| Compound | Space group | Method | Remark | Alloy formation enthalpy from the P-43m parent compounds IrRhZnAl and IrRhZnIn [meV atom⁻¹] |
|---|---|---|---|---|
| InAl$_{3}$Zn$_{4}$Rh$_{4}$Ir$_{4}$ | No. 111 | r²SCAN+SOC | doubtful: it includes the strain energy of another functional's geometry | 17.87 |
| InAlZn$_{2}$Rh$_{2}$Ir$_{2}$ | No. 111 | HSE06 hybrid DFT | - | 26.16 |